First-principles data

atomic F on the stepped Mo(321) surface, 1.8 F atoms/nm², most stable site; BEEF-vdW on rescaled rev-vdW-DF2 geometries (remark: the same calculation in rev-vdW-DF2 missed its lab check on pure metals); adsorption energy (F taken from gaseous HF minus ½ H2, negative if exothermic) -1.93 eV
disilicon dinitride oxide (#36), copper substituting for silicon; r2SCAN with HSE06 band edges (remark: this method missed its lab check on levels); zero phonon line (electron capture at charge -1) 3.48 eV; relaxation energy (electron capture at charge -1) 0.66 eV; mean phonon energy (electron capture at charge -1) 105 meV; lower bound on the Huang Rhys factor (electron capture at charge -1) 6.3; classical barrier to nonradiative capture (electron capture at charge -1) 3.00 eV; emission width at 300 K (electron capture at charge -1) 0.63 eV
the gas-phase dissociation SnH3(NH2)⁺ → SnH3⁺ + NH2; ωB97M-V//ωB97X-D3(BJ) (remark: not checked against measurements); dissociation energy at 0 K 1.92 eV
InGaZnO$_4$ in a low-density amorphous state at 4.75 g/cm³, O atom (bonded to 1 In, 1 Ga and 1 Zn at 1.81 to 2.16 Å), defect-free, quenched sample 5; r2SCAN meta-GGA (remark: such values missed their lab check; a learned potential made the glass; the sign means little, as η is near 1); quadrupole coupling C_Q of ¹⁷O -3.65 MHz; field-gradient asymmetry η 0.92
amorphous indium gallium zinc oxide with an atomic ratio of In:Ga:Zn = 2:1:3, Ga atom (bonded to 4 O; to 5 O without the defect; 2.28 Å from the defect) at an O vacancy holding one H (charge +1; as H on metal; the missing O was bonded to 1 In, 2 Ga and 1 Zn; nearest metals Ga at 1.8 Å, Zn at 2.0 Å, Ga at 2.3 Å, In at 2.6 Å and In at 3.3 Å); r2SCAN meta-GGA (remark: not checked against measurements; a learned potential made the glass; without the cell's charged background, about 0.2 eV higher per unit of positive charge; with the core hole its sign may differ); initial-state Ga 1s binding-energy shift (relative to its element's mean in the defect-free film) 0.15 eV; initial-state Ga 1s binding-energy shift (relative to the same atom without the defect) 0.23 eV
amorphous In-Ga-Zn oxide (In:Ga:Zn = 1:1:4), O atom (bonded to 1 In, 1 Ga and 1 Zn; 3.27 Å from the defect) at interstitial H (charge +1; as a hydroxyl; nearest metals Zn at 2.3 Å, Zn at 2.4 Å, Zn at 2.4 Å, In at 2.5 Å and Zn at 2.6 Å); r2SCAN meta-GGA (remark: not checked against measurements; a learned potential made the glass; includes a lasting rearrangement of the glass; without the cell's charged background, about 0.2 eV higher per unit of positive charge; with the core hole its sign may differ); initial-state O 1s binding-energy shift (relative to its element's mean in the defect-free film) 0.40 eV; initial-state O 1s binding-energy shift (relative to the same atom without the defect) 0.15 eV
Zn–Re pair (neutral atoms, isolated), lowest electronic state found, head-on collision, by centre-of-mass energy; scalar-relativistic r2SCAN (remark: not checked against measurements; lacks spin-orbit coupling, which matters here); distance of closest approach (at 1 eV) 2.078 Å; distance of closest approach (at 3 eV) 1.893 Å; distance of closest approach (at 10 eV) 1.632 Å; distance of closest approach (at 30 eV) 1.379 Å; distance of closest approach (at 100 eV) 1.105 Å
gas-phase reaction Si2H6 + H2O → SiH2(SiH3)(OH) + H2; transition-state theory on CCSD(T)//PBE0-D3(BJ) (remark: not checked against measurements; the barrier from the reactants' complex may be much higher); log10 of the rate per molecule in s⁻¹ under 100 Pa of the co-reactant (200 °C) -14.6; log10 of the rate per molecule in s⁻¹ under 100 Pa of the co-reactant (300 °C) -11.5; log10 of the rate per molecule in s⁻¹ under 100 Pa of the co-reactant (400 °C) -9.3
gaseous TiH(NHMe)2, name: hydridobis(methylamido)titanium; ωB97M-V//ωB97X-D3(BJ) (remark: not checked against measurements); adiabatic ionization energy 6.62 eV
hydroxylated monoclinic HfO2(-111), with 2.3 terminal OH and 2.3 bridging OH per nm², F atom (bonded to W, and to Hf of the surface; one of 3 alike) of intact adsorbed WF6, coverage 0.76 per nm²; r2SCAN on r2SCAN+rVV10 geometries; Bader charge of F (ground state) -0.71 e; Bader charge of F (with the core hole, counting its charge) -0.03 e; adsorbate's gain of Bader electrons with the core hole (which overstates the charge transfer) 0.22; range of the initial-state F 1s shifts over the like atoms (highest less lowest) 0.29 eV
product adduct in the gas-phase ligand-exchange reaction of WCl$_6$ with Al(C$_2$H$_5$)$_3$ to give W(C$_2$H$_5$)Cl$_5$ and Al(C$_2$H$_5$)$_2$Cl, singlet; ωB97X-D3(BJ); entropy at 298 K and 1 bar relative to the separated reactants -174.0 J/(mol K); W-C distance (additional bond between the two reactants) 2.81 Å; W-C Mayer bond order (additional bond between the two reactants) 0.13; Cl-Al distance (additional bond between the two reactants) 2.44 Å; Cl-Al Mayer bond order (additional bond between the two reactants) 0.43; total Hirshfeld charge on the first reactant's atoms -0.01 e
monoclinic ZrO2 (P21/c), P on O's site, on the 4e site with 3 Zr + 1 O neighbours at a mean 2.21 Å, with the pure elements as reservoirs; r2SCAN with HSE06 band edges (remark: not checked against measurements); formation energy with Fermi level in mid gap 6.56 eV; most stable charge with Fermi level in mid gap 3 e
COOH(ads) → CO$_2$(ads) + H(ads) on the Ru(10$\bar{1}$5) surface; rev-vdW-DF2 (remark: not checked against measurements); reaction energy (each species adsorbed separately) -0.62 eV
Co (P63/mmc), cleavage through a sheet of Re on Co sites in the (0001) plane, 4.78 Re per nm² or 1 per 4 primitive cells of the plane, neutral cell, cut between atomic planes 1.98 Å apart; RPBE on rescaled PBEsol geometries (remark: not checked against measurements); relaxed work of separation (both faces together) 4.03 J/m²
adsorbed HCl on Co/Si-terminated CoSi(100); optB88-vdW//rev-vdW-DF2 (remark: the same calculation in rev-vdW-DF2 missed its lab check on binding energies); harmonic free energy of adsorption at 10 Pa (200 °C) 0.55 eV; harmonic free energy of adsorption at 10 Pa (300 °C) 0.76 eV; harmonic free energy of adsorption at 10 Pa (400 °C) 0.96 eV
surface-hydroxylated (0001) α-Al$_2$O$_3$ (areal density of bridging OH = 15.3 nm⁻²), Cl atom (in AlCl; bonded to Al) of the adsorbed product of the step O-H* + O-AlMeCl* → (O)2AlCl* + CH4 (earlier: AlMe2Cl monomer binds at O-H and loses Me as CH4), coverage 0.73 per nm²; PBEsol ΔSCF on r2SCAN+rVV10 geometries (remark: not checked against measurements; the product may have lower forms); core-level Cl 2p3/2 binding-energy shift (relative to Cl bonded to Al in gaseous AlMe2Cl) -2.14 eV